DFT results

## MoCl4* → MoCl3* + Cl* step on Si-terminated t-MoSi2(112) at a CH3 precoverage of 6.5 nm⁻², 1.24 nm² cell
r2SCAN+rVV10//rev-vdW-DF2 results
remark: the same calculation in rev-vdW-DF2 missed its lab check on clean surfaces' barriers; the surface itself rearranges; the layer rearranges into a higher form than its reference, and a lower one may exist; the layer has a lower arrangement that the search missed; may include a further rebuilding of the surface
Ea from the adsorbed reactant: 0.50 eV

## reaction Al(CH3CH(CH2)CH3)2(acac)* → Al(CH3CH(CH2)CH3)2* + acac* on Al-terminated NiAl(100), acac: acetylacetonate
RPBE//rev-vdW-DF2 results
remark: only an estimate, as no saddle converged
Ea from the adsorbed reactant: 0.85 eV
transition-state energy referenced to the vapor-phase reactant: -0.16 eV

## CF4* → CF3* + F* on W(110)
optB88-vdW//rev-vdW-DF2 results
remark: the same calculation in rev-vdW-DF2 missed its lab check
Ea from the adsorbed reactant: 1.12 eV
transition-state energy referenced to the vapor-phase reactant: 0.92 eV

## loss of one H atom from adsorbed CHCHC(CC)CC to the Al/Ru-terminated RuAl(110) surface, leaving CCHC(CC)CC* and H*
rev-vdW-DF2 results
remark: this method missed its lab check
Ea from the adsorbed reactant: 0.32 eV